An O atom (bonded to 2 In and 1 Zn; to 3 In and 1 Zn without the defect; 2.65 Å from the defect) at an O vacancy (charge +2; the missing O was bonded to 2 In and 1 Ga; nearest metals In at 2.2 Å, Ga at 2.3 Å, In at 2.4 Å, In at 3.3 Å and Ga at 3.6 Å) in a-InGaZnO4 at a low density of 5.53 g/cm³ was studied in LAK on r2SCAN geometries (remark: such values missed their lab check; a learned potential made the glass), where its electric quadrupole coupling constant C_Q of the O-17 nucleus equals 6.35 MHz.